First-principles data

amorphous GeSbSeS (atomic ratio Ge:Sb:Se:S = 12:26:13:49); r²SCAN with HSE06's shift (remark: a learned potential made the glass; this method failed a lab check: Tauc gap, between like materials); computed Tauc band gap: 2.06 eV